| Compound | Space group | Case | Method | Result |
|---|---|---|---|---|
| Zr2GeSiO8 | I-4 | hafnium at the zirconium position (site 1 of 2), substituted fraction x = 1/4 | DFT (PBE) | lattice parameter a 4.838 Å; unit-cell edge length c 10.64 Å; ⟨dNN⟩ (dopant site, 8-fold coordination) 2.214 Å; ΔV_atom/V_atom -0.488 % |
| SrSnCO | P3m1 | - | DFT (PBEsol) | lattice parameter a 3.742 Å; unit-cell edge length c 6.150 Å |
| Lu2GaAlO6 | R3 | - | DFT (PBEsol) | lattice parameter a 5.281 Å; unit-cell edge length c 13.97 Å; density 8.010 g/cc; ⟨dNN⟩ 1.993 Å; avg. distance from Ga to its 6 NNs 2.056 Å |
| MnPdNi6 | P4/mmm | - | DFT (PBEsol) | lattice parameter a 3.546 Å; unit-cell edge length c 7.103 Å |
| IrCuAl2 | P4/mmm | zinc at the aluminum position, Zn doping level: 25% | r2SCAN meta-GGA | lattice parameter a 2.978 Å; unit-cell edge length c 5.943 Å; ⟨dNN⟩ (dopant site, 8-fold coordination) 2.592 Å; ΔV_atom/V_atom -0.028 % |
| platinum (Pt) | - | ruthenium on a lattice site, substituted fraction x = 1/27 | DFT (PBE) | lattice parameter a 3.962 Å; ⟨dNN⟩ (dopant site, 12-fold coordination) 2.777 Å; ΔV_atom/V_atom -0.457 % |
| Pb2TiSnO6 | P4mm | bismuth at the tin position, substituted fraction x = 1/4 | DFT (PBE) | lattice parameter a 3.904 Å; unit-cell edge length c 9.865 Å; ⟨dNN⟩ (dopant site, 5-fold coordination) 2.202 Å; ΔV_atom/V_atom 2.171 % |
| Au3Ag5 | P-6m2 | - | DFT (PBE) | lattice parameter a 5.852 Å; unit-cell edge length c 4.824 Å |